Calculated properties

DFT-PBE run on Ti2Si3Ge(100) (C2), film thickness 6.4 Å finished: density of states within about 0.2 eV of the Fermi level = 0.658 states/eV per atom
DFT-PBEsol run on rock-salt TiC (Fm-3m), (110) surface, 6.1 Å film finished: density of states within about 0.2 eV of the Fermi level = 0.241 states/eV per atom
DFT-PBE run on zinc(001) (Fm-3m), film thickness 9.6 Å (remark: doubtful: the k-mesh, or the interpolation on it, may be too coarse) finished: density of states within about 0.2 eV of the Fermi level = 0.372 states/eV per atom
DFT-PBE run on PtPd(110) (I4_1/amd), film thickness 9.8 Å finished: density of states within about 0.2 eV of the Fermi level = 2.101 states/eV per atom